DFT results

[PBEsol ΔSCF on r²SCAN+rVV10 geometries] bare β-Si3N4(0001), Hf atom (bonded to 9 N of the surface) of the adsorbed product of the step HfCl3* → HfCl2* + Cl* (earlier: HfCl4 dissociates at its bond to Cl), coverage 0.67 per nm² (remark: its lab check passed, but had no case like this; the surface is metastable, as it has a lower form; its calibration, in a metal, may not carry over; the product may have lower forms; less sure, as electrons probably drifted into a level that the hole pulls down; less sure for a transition metal in a compound): binding energy Eb of the hafnium 4f7/2 level with respect to the vacuum level of the surface without adsorbates (calibrated to one measured line) = 21.80 eV
[r²SCAN with a full core hole] amorphous InGaZnO4 of low density (5.24 g/cm³), O atom (of a hydroxyl; neighbours Ga at 1.89 Å (which has 4 O), Zn at 2.02 Å (4 O); H at 0.973 Å; 0.97 Å from the defect) at interstitial H (charge +1; as a hydroxyl; nearest metals Ga at 2.4 Å, Zn at 2.5 Å, Ga at 2.7 Å, Ga at 3.4 Å and Zn at 3.5 Å), 1 eV broadening, energy scale calibrated to ZnO's measured peak (remark: such values missed their lab check; a learned potential made the glass): leading-edge position of the O K-edge XAS at σ_abs = 0.25 Mb = 533.55 eV, absorption-weighted mean photon energy ⟨E⟩ at the O K edge from 528 to 548 eV = 539.23 eV, O K-edge XAS peak position (1st of 3 peaks) = 536.3 eV, E_peak (O K-edge XAS, 2nd of 3 peaks) = 538.3 eV, position of the 3rd of 3 oxygen K-edge X-ray absorption peaks = 545.7 eV
[rev-vdW-DF2] pristine anatase TiO₂(101), ordered monolayer of the phosphonic acid C18H39O3P (R-PO(OH)2 → RPO3H* + H*, R = octadecyl, H* on a surface anion) (remark: this kind of calculation missed its lab check; at one density or more, protons moved, so the layer isn't quite the equation's product): optimal packing density among 2.58, 3.45 and 5.17 (lowest energy per molecule) = 2.58 molecules/nm²
[transition-state theory on rev-vdW-DF2//r²SCAN+rVV10 (no better than guessing on published processes)] clean W(110) vs. a-Si₃N₄, σ(NH₂) = 4.3 nm⁻², σ(NH) = 4.3 nm⁻², initial uptake of HfCl4 after the inhibitor C6H6 (100 Pa; a layer with a one-molecule gap in each cell wherever it stays), p_precursor = 10 Pa (remark: this method missed its lab check on sticking probabilities; first steps on ideal surfaces, not a film's selectivity; one patch of a glass that a learned potential made; the slab has a lower form; this approach missed its lab check on selectivity; uptake on Si3N4 may be too high; uptake on W(110) may be too high): log10[uptake rate on W(110) / uptake rate on Si₃N₄] at 150 °C = 0.0, log10[uptake rate on W(110) / uptake rate on Si₃N₄] at 250 °C = 0.0, log10[uptake rate on W(110) / uptake rate on Si₃N₄] at 350 °C = 0.0
[ωB97X-D3(BJ)] post-reactive complex for SnCl₄ + AlH₃ → SnHCl₃ + AlH₂Cl (ligand exchange, gas phase), singlet state: ΔS with respect to the free reactants at 298 K and 1 bar = -122.1 J/(mol K), additional inter-reactant Cl–Al bond distance = 2.39 Å, Mayer bond order (MBO) of the additional Cl–Al bond linking the reactants = 0.50, net charge of the first reactant fragment from Hirshfeld population analysis = -0.01 e
[DD-RSH-CAM] zinc-blende GeSi, Pt dopant on a Si site (Pt_Si): ZPL energy for hole capture by the -1 charge state = 0.78 eV
[ωB97M-V//ωB97X-D3(BJ)] gas-phase dissociative ionization e⁻ + SiCl2(SMe) → SiCl2⁺ + SMe + 2 e⁻ (remark: not checked against measurements): minimum energy thermochemically required for the reaction at 0 K = 11.39 eV
[transition-state theory on r²SCAN+rVV10] a-SiCN:H (39 at.% H, Si₃₆N₂₂C₂₈H₅₄), reaction Si-CH3 + HCl → Si-Cl + CH4 of one molecule with one Si-CH3 bond, scissile bond of 1.87 Å chosen to give a low-energy transition structure, attacked Si center bearing 1 N and 3 C, departing C bearing 3 H and 1 Si, angled 111°, 111° and 112° from that bond (remark: not checked against measurements; the glass is a bond-switching model; may be several orders of magnitude too high; the highest of 2 saddles; a higher saddle may lie on the way; no tunnelling or back reaction): log10 of the rate constant in s⁻¹ from the pre-reaction complex at 25 °C = -1.5, log10 of the rate in s⁻¹, normalized per bond, at the equilibrium gas loading for 1 bar and 25 °C = -3.9